We ran DFT (r2SCAN) on MgSn (Pmmn) and found that its electrons per atom (filled shells, Sn 5s) is 1.8, its band centre from the Fermi level (filled shells, Sn 5s) is -7.13 eV, its electrons per atom (filled shells, Sn 5p) is 3.3 and its band centre from the Fermi level (filled shells, Sn 5p) is -2.68 eV.
When Y3Pd4 (R-3) is calculated with DFT (r2SCAN), the electrons per atom (filled shells, Y 4d) is 1.9, the band centre from the Fermi level (filled shells, Y 4d) is -2.61 eV, the electrons per atom (filled shells, Pd 4d) is 9.3 and the band centre from the Fermi level (filled shells, Pd 4d) is -3.33 eV.